DFT results

trigonal Co2 Fe1 in P-3m1, trigonal
functional: r2SCAN
ρλ along the worst axis: 7.18 ×10⁻¹⁶ Ω m²
spin polarisation of the current: 61 %

tetragonal In2 Pd8 S1 in P4/mmm, tetragonal
functional: r2SCAN
ρλ along the worst axis: 39.4 ×10⁻¹⁶ Ω m²

rhombohedral Bi2 Mg2 Pd3 in R3m, rhombohedral
functional: r2SCAN
ρλ along the worst axis: 15.2 ×10⁻¹⁶ Ω m²

orthorhombic Al1 Au3 Ba2 in Pmm2, orthorhombic
functional: r2SCAN
ρλ along the worst axis: 22.1 ×10⁻¹⁶ Ω m²

orthorhombic Co1 Mn1 Nb1 in Imma, orthorhombic
functional: r2SCAN
ρλ along the worst axis: 11.8 ×10⁻¹⁶ Ω m²

tetragonal La2 Mo2 N5 in P4/mmm, tetragonal
functional: r2SCAN
ρλ along the worst axis: 30.2 ×10⁻¹⁶ Ω m²

VFe5 in P4/mmm
functional: r2SCAN
ρλ along the worst axis: 12.3 ×10⁻¹⁶ Ω m²
spin polarisation of the current: 2 %

SrCu4AsP2 in P4/mmm
functional: r2SCAN
ρλ along the worst axis: 19.6 ×10⁻¹⁶ Ω m²

tetragonal Ni9 Sn2 Ti1 in P4/mmm, tetragonal
functional: r2SCAN
ρλ along the worst axis: 32.4 ×10⁻¹⁶ Ω m²

monoclinic Ru1 Sr1 Zn3 in C2/m, monoclinic
functional: r2SCAN
ρλ along the worst axis: 86.9 ×10⁻¹⁶ Ω m²

rhombohedral ordered Sr0.5Ca0.5YIn2 in R-3m, rhombohedral
functional: r2SCAN
ρλ along the worst axis: 16.6 ×10⁻¹⁶ Ω m²

monoclinic S8 Sc3 Zr2 in C2/m, monoclinic
functional: r2SCAN
ρλ along the worst axis: 161 ×10⁻¹⁶ Ω m²

orthorhombic Ag2 La3 Rh1 in Cmmm, orthorhombic
functional: r2SCAN
ρλ along the worst axis: 19.9 ×10⁻¹⁶ Ω m²

Mo2C in P-3m1
functional: r2SCAN
ρλ along the worst axis: 8.90 ×10⁻¹⁶ Ω m²

monoclinic Al1 Ba2 Zn3 in Cm, monoclinic
functional: r2SCAN
ρλ along the worst axis: 32.4 ×10⁻¹⁶ Ω m²

hexagonal In1 S2 Ta1 in P6_3/mmc, hexagonal
functional: r2SCAN+rVV10
ρλ along the worst axis: 37.1 ×10⁻¹⁶ Ω m²

monoclinic Ba1 Ir1 O3 in C2/c, monoclinic
functional: r2SCAN
ρλ along the worst axis: 87.1 ×10⁻¹⁶ Ω m²
spin polarisation of the current: -89 %

rhombohedral ordered ScMg0.25Zn0.75 in R-3m, rhombohedral
functional: r2SCAN
ρλ along the worst axis: 17.3 ×10⁻¹⁶ Ω m²

orthorhombic Al3 Co1 Y1 in Pnma, orthorhombic
functional: r2SCAN
ρλ along the worst axis: 48.0 ×10⁻¹⁶ Ω m²

tetragonal Mo4 Ti1 V1 in P4/mmm, tetragonal
functional: r2SCAN
ρλ along the worst axis: 12.3 ×10⁻¹⁶ Ω m²

tetragonal Cu3 Ga4 In1 Sr2 in P-4m2, tetragonal
functional: r2SCAN
ρλ along the worst axis: 23.4 ×10⁻¹⁶ Ω m²

monoclinic Au1 In5 in C2/m, monoclinic
functional: r2SCAN
ρλ along the worst axis: 13.3 ×10⁻¹⁶ Ω m²

trigonal Rh3 Ta2 Zn1 in P-3m1, trigonal
functional: r2SCAN
ρλ along the worst axis: 21.3 ×10⁻¹⁶ Ω m²

Zr3TiMn8 in P3m1
functional: r2SCAN
ρλ along the worst axis: 41.1 ×10⁻¹⁶ Ω m²